| Compound | Theory | Remark | per-path rate constant for hopping in the lowest-barrier direction at 25 °C [s⁻¹] | per-path rate constant for hopping in the lowest-barrier direction at 100 °C [s⁻¹] | per-path rate constant for hopping in the lowest-barrier direction at 250 °C [s⁻¹] | per-path rate constant for hopping in the lowest-barrier direction at 400 °C [s⁻¹] |
|---|---|---|---|---|---|---|
| a single Ni adatom on Ir(111) under 1.5% of biaxial compression | transition-state theory on r²SCAN+rVV10 | not checked against measurements | 1.9e+08 | 1.3e+09 | 1.2e+10 | 4e+10 |